At the r2SCAN on HSE06 geometries level, Mn on Zr's site in monoclinic ZrO2 (P21/c) (charge +2, spin 1/2, about C1 symmetry, nucleus: Zr with 7 O at 2.03 to 2.33 Å, 3.94 Å from the atom with the most spin) (remark: hardly checked against measurements for such a metal; the ground state is unsure; may be spin-contaminated; the isotropic part is numerically unsure by about 3 MHz; the isotropic part lacks core polarization; in a test radical the isotropic part was over 25% off the all-electron value) shows an isotropic hyperfine parameter a for zirconium-91 of -17.0 MHz.